{"compound": "amorphous InGaZnO4 of low density (5.53 g/cm³)", "system": "Zn atom (bonded to 4 O; 3.84 Å from the defect) at an O vacancy holding one H (charge +1; as H on metal; the missing O was bonded to 2 In and 1 Ga; nearest metals In at 2.1 Å, In at 2.2 Å, Ga at 2.9 Å, Zn at 3.8 Å and Zn at 4.1 Å)", "method": "HSE06 on r2SCAN geometries", "remark": "such values missed their lab check; a learned potential made the glass", "⁶⁷Zn quadrupolar coupling constant C_Q [MHz]": -8.8}